{"compound": "Ni3Si4Zr2", "space_group": "P-3m1, trigonal", "method": "DFT (LDA)", "remark": "doubtful: the average over energy may be far from the value at the Fermi level itself, and can even change the other way", "density of electronic states g(E) within roughly 0.2 eV on either side of the Fermi level [states/eV per atom]": 0.419}
{"compound": "CuP2Se6W", "space_group": "C2, monoclinic", "method": "vdW-DF", "remark": "doubtful: a missing or small moment may come from starting with too little spin, or none", "density of electronic states g(E) within roughly 0.2 eV on either side of the Fermi level [states/eV per atom]": 0.583}
{"compound": "S2Se4TiW2", "space_group": "P3m1, trigonal", "system": "-3.6% uniaxial strain along [11-20]", "method": "r2SCAN+D3(BJ)", "density of electronic states g(E) within roughly 0.2 eV on either side of the Fermi level [states/eV per atom]": 0.203, "E_strained − E_unstrained [meV/atom]": 15.91, "tension-positive uniaxial stress [GPa]": -7.067}
{"compound": "AsIn3Sb2", "space_group": "I4/mmm, tetragonal", "system": "-0.8% uniaxial strain along [110]", "method": "DFT (r2SCAN)", "density of electronic states g(E) within roughly 0.2 eV on either side of the Fermi level [states/eV per atom]": 0.544, "E_strained − E_unstrained [meV/atom]": 0.582, "tension-positive uniaxial stress [GPa]": -0.931}
{"compound": "Co2MgZr", "space_group": "Fm-3m, cubic", "method": "DFT-PBEsol", "density of electronic states g(E) within roughly 0.2 eV on either side of the Fermi level [states/eV per atom]": 0.412, "average vF [10⁵ m/s]": 3.416}
{"compound": "CoPtY2", "space_group": "P4/mmm, tetragonal", "method": "LDA (VWN)", "density of electronic states g(E) within roughly 0.2 eV on either side of the Fermi level [states/eV per atom]": 0.648, "average vF [10⁵ m/s]": 4.504, "degree of spin polarisation around EF [%]": -11.37, "maximum local spin moment [Bohr magnetons]": 0.617}
{"compound": "fcc neptunium dihydride", "system": "+1.6% biaxial strain in the (001) plane", "method": "TASK", "remark": "not the ground state", "density of electronic states g(E) within roughly 0.2 eV on either side of the Fermi level [states/eV per atom]": 1.167, "average vF [10⁵ m/s]": 1.685, "degree of spin polarisation around EF [%]": 80.00, "maximum local spin moment [Bohr magnetons]": 4.061}
{"compound": "LaFeGa5", "space_group": "P4/mmm", "method": "DFT (r2SCAN)", "remark": "not the ground state; doubtful", "density of electronic states g(E) within roughly 0.2 eV on either side of the Fermi level [states/eV per atom]": 0.464}